gas-phase Mg(NCO)⁺ production via e⁻ + Mg(NCO)₂ → Mg(NCO)⁺ + NCO + 2e⁻; CCSD(T)//ωB97X-D3(BJ) (remark: not checked against measurements); thermochemical threshold at 0 K: 12.58 eV
polar orthorhombic (Pca21) HfO2 with Al on 12.5% of the cation sites and Ta on 12.5% of the cation sites, stress-free, one quasi-random Hf24Al4Ta4O64 cell, uniform polarization reversal with oxygen crossing the cation planes, through Pbcm; DFT-LDA (remark: not checked against measurements); barrier height for polarization switching: 141.9 meV per formula unit; ΔE(reversed − initial), same dopant site occupancy: 2.3 meV per formula unit; ferroelectric polarization P_s along c, half of the total reversal 2P_s: 77.4 μC/cm²
PtSiZr (Pnma, #62), r²SCAN geometry, b < a < c setting; HSE06 + Boltzmann transport with a constant relaxation time (remark: the same calculation in r2SCAN missed its lab check on Hall coefficients for a constant mean free path; its Fermi surface is small, so slight doping could change this greatly; the mean Hall coefficient's sign depends on the scattering that is assumed); ordinary R_H at 295 K (H ∥ a, low-field limit, negative if electron-like): -205 ×10⁻¹⁰ m³/C; low-field Hall coefficient R_0 for H ∥ b at T = 295 K: 49.0 ×10⁻¹⁰ m³/C; ordinary Hall resistivity per unit field ρ_H/B at 295 K for weak B along c (negative for electron-like conduction): 45.8 ×10⁻¹⁰ m³/C; orientationally averaged weak-field ordinary Hall coefficient at 295 K: -36.6 ×10⁻¹⁰ m³/C
the gas-phase dissociative ionization e⁻ + InMe2(CF3) → InMe(CF3) + CH3⁺ + 2 e⁻; CCSD(T)//ωB97X-D3(BJ) (remark: not checked against measurements); thermochemical threshold at 0 K: 12.54 eV
antiferrodistortive O₃SrTi, titanium vacancy defect (Vac_Ti), charge -1, spin 1/2, about C1 symmetry, nucleus: O with 2 Ti at 1.86 to 2.06 Å and 3 Sr at 2.70 to 2.84 Å, 2.9 Å from the atom with the most spin; HSE06 hybrid DFT (remark: this charge is never the stable one; the state is in doubt; some of the distortion may be the host's own); isotropic ¹⁷O hyperfine constant A_iso: -4.78 MHz; A_dip(¹⁷O) (A∥ = A_iso + 2A_dip): -2.96 MHz; electric quadrupole interaction constant eQV_zz/h of O-17: 1.13 MHz; asymmetry parameter η: 0.69; site spin magnetisation (Voronoi-cell integration): 0.017 electrons; s-orbital spin population in the atom's PAW sphere: 0.001 electrons
Ag (Fm-3m), in tension along [110], other stresses relaxed; DFT (PBEsol); true axial stress σ_t under 10% tensile strain: 2.95 GPa
an antiparallel bilayer of SnSe2 sliding from AbC AcB to AbC BaC stacking, sites lettered from the bottom, anions in capitals; optB86b-vdW (remark: not checked against measurements; sensitive to the choice of valence shells); shear domain wall energy (Frenkel-Kontorova model): 0.804 eV/nm; energy per unit length of a tensile strain soliton (FK model): 1.303 eV/nm; Frenkel–Kontorova width of a tensile-type domain wall: 4.92 nm
rutile GeO2 (P42/mnm), N on O's site next to interstitial H, in its lowest form at each charge; DD-r2SCAN (remark: not checked against measurements); relaxation volume at charge +1, Fermi level at the top of the valence band: 4.9 Å3; relaxation volume for q = +1, E_F at the CBM: 13.3 Å3
diamond cubic Si, substitutional germanium atom (Ge_Si), charge 0, atom: Si with 3 Si at 2.35 Å and 1 Ge at 2.40 Å, 2.4 Å from the defect; r2SCAN ΔSCF (remark: such values missed their lab check; one k-point can split like atoms by about 0.3 eV; the frozen core may make Si's shifts 10 to 20% too large); Si 2p core-level shift (CLS) referenced to the ideal bulk crystal: 0.02 eV; initial-state contribution to the Si 2p core-level shift relative to the perfect crystal: 0.05 eV; ΔE_B(Si 2p) due to final-state effects (vs. the pristine host): -0.03 eV
the gas-phase protolysis CoCp2 + HCOOH → Co(HCOO)Cp + CpH; ωB97M-V//ωB97X-D3(BJ); Eckart tunneling factor at the highest transition state (100 °C, quartet path): 2.3; Eckart tunneling factor at the highest transition state (200 °C, quartet path): 1.7; Eckart tunneling factor at the highest transition state (300 °C, quartet path): 1.4; Eckart tunneling factor at the highest transition state (400 °C, quartet path): 1.3
a free-standing (100) film of 6 cation layers cut from polar orthorhombic (Pca21) ZrO2, polar axis c, with 1 × (O added as a peroxide) on each face per 26 Å² cell; one-shot HSE06 on r2SCAN+rVV10 orbitals and geometries (remark: not checked against measurements; it may have no barrier to the lower form; only metastable; the k-mesh can miss a band edge); E_ea relative to the bulk conduction-band edge (mean of both sides): 2.82 eV
aqueous cleavage of the Si-Br bond of Si(SiH3)3-Br (a cluster model of silicon after a halogen's etch) by water (helped by F⁻), 1 M etchant, 3 more waters treated explicitly, associative channel; ωB97M-V/SMD//B3LYP-D4 (remark: this method missed its lab check; rough, as its top isn't a saddle); Gibbs free energy barrier at 25 °C (largest rise from the reactants or any preceding minimum): 27.5 kJ/mol; log10(k_Eyring/s⁻¹) per bond at 25 °C with 1 mol/L etchant: 8.0